DFT-HSE06 run on Na6Ge2S7 (space group C2/c), carriers: holes finished: smallest principal hole effective mass in HSE06 without spin-orbit coupling = 3.25 mₑ, hole mass m_h (max. over directions, HSE06 w/o SOC) = 12.53 mₑ, assured DOS mass m_d* for holes from non-SOC HSE06 = 4.80 mₑ, p-type Fermi surface complexity factor calculated with HSE06 neglecting spin–orbit interaction = 1.9, assured hole Fermi surface complexity factor (HSE06, without SOC) = 1.5, minimum vertical separation between the two highest valence bands near the VBM (HSE06 without SOC) = 0.00 eV